B3LYP-D4/C-PCM predicts that the fifth transition state in the aqueous cleavage of the Si-N bond of Si(NHSiH3)(NH2)2-NH2 (a cluster model of silicon nitride) by two HF (3 further explicit waters, etchant at 1 mol/L, its parts already together, associative path; at this point: Si-N breaks) has a Si–N(leaving group) distance of 2.778 angstrom and an absolute value of the imaginary frequency of 147 cm⁻¹.
LAK on r2SCAN geometries gives an O atom (bonded to 2 Ga and 1 Zn; 2.50 Å from the defect) at an O vacancy holding one H (charge -1; as H on metal; the missing O was bonded to 2 Ga and 1 Zn; nearest metals Ga at 1.5 Å, Ga at 1.5 Å, Zn at 2.1 Å, Zn at 3.5 Å and Zn at 3.6 Å) in amorphous 1:4:1 indium-gallium-zinc oxide (remark: such values missed their lab check; a learned potential made the glass; metals trap two of the electrons, and in HSE06 such forms are almost never as stable as charge +1) a ¹⁷O C_Q of 5.18 MHz.
r2SCAN molecular dynamics gives one impact of a neutral 50 eV Ar atom on F-terminated Si(100)-(2×1) (one F per dimer atom) (normal incidence, aimed at a point 0.1 Å from the middle of the widest gap between the top atoms, trajectory passing 1.89 Å from a Si atom 1.2 Å below the top and 0.15 Å from a Si atom 2.5 Å below the top, slab at 0 K, depth measured down from the host's highest atom, negative above it) (remark: one trajectory, not a mean) a PE gain (t = 0.8 fs) of -0.03 eV, a PE gain (t = 5 fs) of 0.01 eV, a PE gain (t = 9.2 fs) of 0.10 eV, a PE gain (t = 13.4 fs) of 0.22 eV, a PE gain (t = 17.6 fs) of 0.75 eV and a PE gain (t = 21.8 fs) of 2.95 eV.
PBEsol predicts that substitutional Co (on Ti) at the (131) twin interface in Strukturbericht C54 TiSi2 (coverage of 1.37 solute atoms per nm², with c the longest axis and a the shortest) (remark: not checked against measurements) has a segregation energy from the same sort of site in bulk TiSi2 (negative if bound) at the most stable site of -0.71 eV.
RPBE//r2SCAN+rVV10 gives the etch step (*O)2SiF2 + CH3F(g) → (*O)SiF3 + *OCH3 (CH3F breaking the Si-O back bond; once the site has reacted with 1 HF) on a-SiO2 surface at a coverage of 4.1 F nm⁻² (reacting Si: initial d(Si-F) = 1.56, 1.57 Å, d(Si-O) = 1.60, 1.60 Å, 1.60 Å bond broken, 1.45 nm² supercell) (remark: not checked against measurements; one patch of a glass that a learned potential made; one site of one small amorphous model; the surface is metastable, as it has a lower form) a reactant adsorption energy (negative if bound) of 0.17 eV and an energy of reaction (infinitely separated reactants to product) of 0.28 eV.
r²SCAN gives Pd on Cu sites at the (211) twin boundary in θ-CuAl2 (0.74 nm² per solute atom) (remark: not checked against measurements) an energy change on moving the solute from a substitutional site in bulk CuAl2 to the most stable segregation site of -0.17 eV.
r²SCAN predicts that Sc on Si's site in HfSiO4 (space group I41/amd) (remark: this charge state isn't settled) has a shortest Sc–O bond length, q = +3 of 1.90 angstrom, an off-center distance of the Sc dopant, charge state +3 of 1.66 angstrom, a shortest Sc–O bond length, q = +2 of 1.89 angstrom, an off-center distance of the Sc dopant, charge state +2 of 1.38 angstrom, a shortest Sc–O bond length, q = -1 of 1.89 angstrom and an off-center distance of the Sc dopant, charge state -1 of 0.00 angstrom.
PW6B95-D3(BJ)//ωB97X-D3(BJ) gives the gas-phase reaction Mo(N(CH3)2)4 + Si(OH)(NH2)3 → Mo(OSi(NH2)3)(N(CH3)2)3 + HN(CH3)2 (second reactant: a molecular model of a silanol on nitride; surface modeled: silicon nitride) (remark: not checked against measurements; the new group bends back onto the metal, which a surface may not allow) a 298 K reaction enthalpy of -35.3 kJ/mol.
r²SCAN gives a substitutional Pd atom in cubic diamond (carbon) (spin-polarized, total moment 2 μB at charge state 0 and 3 μB at charge state -1) (remark: the spin is unsure; such barriers missed their lab check, and real ones can be far lower) an activation barrier for capture of an electron at charge 0, Marcus model of 1.86 eV.
harmonic transition-state theory on r2SCAN+rVV10//rev-vdW-DF2 predicts that the decomposition of surface-bound IrCl(CO)3 to surface-bound Ir(CO)3 and Cl on Si-terminated IrSi(011) (b < a < c) bearing an Si precoverage of 7.6 per nm² (1.57 nm² of surface per periodic cell) (remark: the same calculation in rev-vdW-DF2 missed its lab check on clean surfaces' barriers; no saddle, as the path falls straight to the products; may be too fast, as any rise to the separated fragments isn't counted) has a log10 of the probability of reaction per surface impingement from the gas at 300 °C of 0.0.
optB88-vdW//rev-vdW-DF2 predicts that Al(Me-amd)(CH3)2 adsorbed on Al-terminated NiAl(100) (Me-amd: N,N'-dimethylacetamidinate) (remark: the same calculation in rev-vdW-DF2 missed its lab check on binding energies; some starts fell apart, so it may be short-lived) has a harmonic Gibbs free energy of adsorption at 10 Pa and 200 °C of -1.42 eV, a harmonic Gibbs free energy of adsorption at 10 Pa and 300 °C of -1.06 eV and a harmonic Gibbs free energy of adsorption at 10 Pa and 400 °C of -0.70 eV.
BEEF-vdW on rescaled rev-vdW-DF2 geometries gives Nb in place of one Co atom 4.3 Å below the Co/Si-terminated CoSi(100) surface (remark: the same calculation in rev-vdW-DF2 missed its lab check on pure metals; the clean slab may be magnetic) an E_sub (Nb from Nb(s), Co to FM Co(s)) of 2.42 eV.